DFT results

We ran DFT-HSE06 on a pair made of oxygen-site fluorine and a germanium-site vacancy (F_O–V_Ge) in rutile GeO₂ in P4₂/mnm, No. 136 (global-minimum configuration found for each charge state) (remark: not checked against measurements) and found that its transition level above valence band (-2/-3) is 1.77 eV, its pressure coefficient of the transition level's height above the valence band (-2/-3) is 10 meV/GPa and its pressure coefficient of the transition level's depth below the conduction band (-2/-3) is 43 meV/GPa. When O on Se's site in free-standing monolayer GeSe (puckered) is calculated with r2SCAN+rVV10 (remark: an unsure charge correction; such values missed their lab check), the transition level above valence band (0/-2) is 1.68 eV, the transition level below conduction band (0/-2) is -0.08 eV and the transition level relative to the vacuum level (0/-2) is -3.30 eV. We ran r2SCAN with HSE06 band edges on hafnium-site rhenium (Re_Hf) in polar orthorhombic HfO₂ in Pca2₁, No. 29 (remark: spin-orbit coupling matters here, and is left out; less sure for a partly filled d or f shell; the host's gap may be too narrow) and found that its transition level above valence band (0/-1) is 4.22 eV and its transition level below conduction band (0/-1) is 1.86 eV. When Sn on Si's site next to interstitial H in diamond cubic Si in Fd-3m (net spin 0 μB at charge +1 and 1 μB at charge 0, in a metastable form at charge +1) is calculated with DD-r2SCAN (remark: one charge is never the lowest (negative U)), the transition level above valence band (+1/0) is 0.05 eV and the transition level below conduction band (+1/0) is 1.10 eV. We ran DD-RSH-CAM on gallium-site sodium (Na_Ga) in cubic GaAs (remark: spin-orbit coupling matters here, and is left out; may be too deep) and found that its transition level above valence band (0/-1) is 0.40 eV, its transition level below conduction band (0/-1) is 1.18 eV, its transition level above valence band (-1/-2) is 0.77 eV and its transition level below conduction band (-1/-2) is 0.80 eV. We ran r2SCAN+rVV10 with HSE06 band edges on interstitial Si in monoclinic As2Se3 in P21/c (remark: a lower state may be missing) and found that its transition level above valence band (+2/0) is 0.78 eV and its transition level below conduction band (+2/0) is 1.22 eV. We ran PBEsol on r2SCAN geometries on an interstitial Mo impurity in hydrogenated silicon nitride dielectric (amorphous SiN:H, [H] = 20 at.%) (mean over the most stable site of each cell) (remark: not checked against measurements; the glass is a bond-switching model; the guest binds to a flaw of the glass in some cells; charge or spin leaves the guest in some cells; inside a band) and found that its transition level above valence band (+4/+3) is -0.44 eV. When gallium-site molybdenum (Mo_Ga) in 3C-GaP is calculated with DD-RSH-CAM (remark: less sure for a partly filled d or f shell), the transition level above valence band (+1/0) is 1.03 eV, the transition level below conduction band (+1/0) is 1.29 eV, the transition level above valence band (0/-1) is 1.53 eV and the transition level below conduction band (0/-1) is 0.78 eV. When a pair made of carbon-site oxygen and a carbon-site vacancy (O_C–V_C) in 3C-SiC (global-minimum configuration found for each charge state) is calculated with DFT-r2SCAN (remark: not checked against measurements), the transition level above valence band (+1/0) is 1.41 eV, the pressure coefficient of the transition level's height above the valence band (+1/0) is 5 meV/GPa and the pressure coefficient of the transition level's depth below the conduction band (+1/0) is -8 meV/GPa. We ran r2SCAN with HSE06 band edges on interstitial As in alpha-Si3N4 in P31c (remark: a lower state may be missing; the host's gap may be too narrow) and found that its transition level above valence band (-1/-2) is 4.96 eV, its transition level below conduction band (-1/-2) is 1.17 eV, its transition level above valence band (-2/-3) is 5.23 eV and its transition level below conduction band (-2/-3) is 0.90 eV. We ran r2SCAN+rVV10 on C-for-Se substitution in a freestanding monolayer of GaSe (remark: such values missed their lab check) and found that its transition level above valence band (+2/+1) is -0.73 eV, its transition level below conduction band (+2/+1) is 3.32 eV, its transition level relative to the vacuum level (+2/+1) is -6.82 eV, its transition level above valence band (+1/0) is -0.15 eV, its transition level below conduction band (+1/0) is 2.74 eV and its transition level relative to the vacuum level (+1/0) is -6.23 eV. When an interstitial nickel atom (Niᵢ) in zinc blende Ge₀.₅Si₀.₅ is calculated with DD-RSH-CAM (remark: a lower state may be missing; less sure for a partly filled d or f shell; this method missed its lab check), the transition level above valence band (+1/0) is 0.98 eV and the transition level below conduction band (+1/0) is 0.03 eV. We ran DD-RSH-CAM on an interstitial phosphorus atom (Pᵢ) in corundum-type Ga₂O₃ (remark: a lower state may be missing; an unsure finite-size correction; the host's gap may be too wide; this method missed its lab check) and found that its transition level above valence band (+5/+3) is 3.33 eV and its transition level below conduction band (+5/+3) is 2.58 eV. We ran DFT-r2SCAN on oxygen-site nitrogen (N_O) in wurtzite ZnO (total magnetic moment 1 μB for q = 0 and 0 μB for q = -1) (remark: this level is far from its measurements; this method missed its lab check) and found that its transition level above valence band (0/-1) is 0.66 eV and its transition level below conduction band (0/-1) is 0.60 eV. Experiment gives ZnO (P63mc) a defect level above the valence band of 1.45 eV (single crystal, for N, deep acceptor, N on O site, charge transition level, excitation photoluminescence). We ran r2SCAN+rVV10 with HSE06 band edges + a hydrogenic model with r2SCAN's band mass on tellurium-site chlorine (Cl_Te) in rhombohedral Sb₂Te₃ in R3̄m, No. 166 (3a site, CN = 6 (Sb), d_avg = 3.17 Å) (remark: an unsure finite-size correction; spin-orbit coupling matters here, and is left out; this method missed its lab check) and found that its transition level above valence band (+1/0) is 0.43 eV and its transition level below conduction band (+1/0) is 0.00 eV. We ran DFT-r2SCAN on a pair made of silicon-site boron and an interstitial hydrogen atom (B_Si–Hᵢ) in zircon-type HfSiO₄ (global-minimum configuration found for each charge state) (remark: the pair may not be bound; not checked against measurements) and found that its transition level above valence band (0/-2) is 4.85 eV, its pressure coefficient of the transition level's height above the valence band (0/-2) is 18 meV/GPa and its pressure coefficient of the transition level's depth below the conduction band (0/-2) is 7 meV/GPa. When oxygen-site nitrogen (N_O) in ordered Hf₀.₅Zr₀.₅O₂ in Cmmm, No. 65 (at the 4g position coordinated by 1 Hf and 2 Zr atoms, mean bond length 2.10 Å) is calculated with DFT-HSE06 (remark: an unsure finite-size correction; the host's gap may be too narrow; not checked against measurements), the transition level above valence band (+5/0) is 1.62 eV and the transition level below conduction band (+5/0) is 3.70 eV. We ran DD-RSH-CAM + a hydrogenic model with r2SCAN's band mass on phosphorus-site selenium (Se_P) in ordered InAs₀.₂₅P₀.₇₅ in P4̄3m, No. 215 (alloy with an ordered atomic arrangement) (remark: this method missed its lab check) and found that its transition level above valence band (+1/0) is 1.18 eV and its transition level below conduction band (+1/0) is 0.00 eV. When S on As's site in cubic BAs in F-43m is calculated with DD-RSH-CAM (remark: this method missed its lab check), the transition level above valence band (+1/0) is 1.70 eV and the transition level below conduction band (+1/0) is 0.09 eV. We ran r2SCAN+rVV10 with HSE06 band edges on an interstitial silver atom (Agᵢ) in h-BN (remark: a lower state may be missing; less sure for a partly filled d or f shell; the host's gap may be too narrow) and found that its transition level above valence band (+1/0) is 4.01 eV, its transition level below conduction band (+1/0) is 1.50 eV, its transition level above valence band (0/-1) is 4.36 eV and its transition level below conduction band (0/-1) is 1.16 eV. We ran DFT-r2SCAN on an aluminum-site vacancy (V_Al) in wurtzite AlN (global-minimum configuration found for each charge state) (remark: not checked against measurements) and found that its transition level above valence band (-2/-3) is 2.38 eV, its pressure coefficient of the transition level's height above the valence band (-2/-3) is 9 meV/GPa and its pressure coefficient of the transition level's depth below the conduction band (-2/-3) is 33 meV/GPa. When aluminum-site titanium (Ti_Al) in ordered In₀.₁₂₅Al₀.₈₇₅N in Cm, No. 8 (chemically ordered alloy, 4b site, 4 N neighbors, mean bond length 1.90 Å) is calculated with DFT-HSE06 (remark: less sure for a partly filled d or f shell; the host's gap may be too narrow; this method missed its lab check), the transition level above valence band (+1/0) is 3.28 eV and the transition level below conduction band (+1/0) is 1.27 eV. When Cl_S in free-standing monolayer Janus 2H-MoSSe is calculated with r2SCAN+rVV10 + SOC (remark: such values missed their lab check), the transition level above valence band (+1/0) is 1.08 eV, the transition level below conduction band (+1/0) is 0.52 eV, the transition level relative to the vacuum level (+1/0) is -4.73 eV, the transition level above valence band (0/-1) is 1.80 eV, the transition level below conduction band (0/-1) is -0.20 eV and the transition level relative to the vacuum level (0/-1) is -4.01 eV. We ran rev-vdW-DF2 on free-standing 1T-PtSe₂ monolayer with Cu at the Pt site (remark: such values missed their lab check) and found that its transition level above valence band (+1/0) is -0.08 eV, its transition level below conduction band (+1/0) is 1.38 eV, its transition level relative to the vacuum level (+1/0) is -5.94 eV, its transition level above valence band (0/-1) is 0.94 eV, its transition level below conduction band (0/-1) is 0.36 eV and its transition level relative to the vacuum level (0/-1) is -4.92 eV. We ran DFT-HSE06 on W on Si's site in Si2ON2 in Cmc21 (remark: spin-orbit coupling matters here, and is left out; less sure for a partly filled d or f shell; a charge may not be stable; the host's gap may be too narrow) and found that its transition level above valence band (0/-1) is 4.93 eV, its transition level below conduction band (0/-1) is 1.66 eV, its transition level above valence band (-1/-2) is 4.95 eV and its transition level below conduction band (-1/-2) is 1.65 eV. When Sn on Ge's site next to interstitial H in diamond-cubic Ge in Fd-3m (net spin 0 μB at charge +1 and 1 μB at charge 0, in a metastable form at charge +1) is calculated with HISS (remark: one charge is never the lowest (negative U); the pair isn't bound at some charges; one charge would lose its carrier to a band; this method missed its lab check), the transition level above valence band (+1/0) is -0.02 eV and the transition level below conduction band (+1/0) is 1.08 eV. When interstitial Ni in zinc-blende AlAs in F-43m is calculated with r2SCAN with HSE06 band edges (remark: a lower state may be missing; less sure for a partly filled d or f shell), the transition level above valence band (+1/0) is 0.61 eV and the transition level below conduction band (+1/0) is 1.48 eV. When oxygen-site arsenic (As_O) in MgAl₂O₄ spinel is calculated with r2SCAN with HSE06 band edges (remark: an unsure finite-size correction; the host's gap may be too narrow; this method missed its lab check), the transition level above valence band (+3/+2) is 2.29 eV and the transition level below conduction band (+3/+2) is 4.89 eV. When aluminum-site antimony (Sb_Al) in YAl₃N₄ in Cm, No. 8 (ordered alloy, Wyckoff position 2a, coordinated by 4 N at an average distance of 1.96 Å) is calculated with r2SCAN with HSE06 band edges (remark: the host's gap may be too narrow), the transition level above valence band (0/-2) is 2.87 eV and the transition level below conduction band (0/-2) is 0.84 eV. We ran r2SCAN+rVV10 on substitutional Re at the Zr site in a freestanding β-ZrNCl monolayer (remark: such values missed their lab check) and found that its transition level above valence band (+2/+1) is 0.37 eV, its transition level below conduction band (+2/+1) is 1.82 eV and its transition level relative to the vacuum level (+2/+1) is -6.57 eV. We ran DFT-HSE06 on oxygen interstitial defect in amorphous In-Ga-Zn oxide of metal composition In:Ga:Zn = 4:2:3 (at a site where it rests at charge 0 as a peroxide ion, with O bonded to In at 2.12 Å, In at 2.20 Å, In at 2.55 Å, and O bonded to Zn at 1.94 Å, In at 2.18 Å, Ga at 2.23 Å) (remark: a learned potential made the glass; not checked against measurements, and a related check on crystals missed; one site in one model; includes a lasting rearrangement of the glass) and found that its transition level above valence band (0/-2) is 1.54 eV. When a pair made of gallium-site aluminum and oxygen-site nitrogen (Al_Ga–N_O) in InGaZnO₄ in P2/m, No. 10 (chemically ordered cations, lowest-energy relaxed structure in each charge state) is calculated with DD-r2SCAN (remark: the pair may not be bound; its two charges lie on unlike sites or axes; not checked against measurements), the transition level above valence band (+2/0) is 1.48 eV, the pressure coefficient of the transition level's height above the valence band (+2/0) is -32 meV/GPa and the pressure coefficient of the transition level's depth below the conduction band (+2/0) is 55 meV/GPa.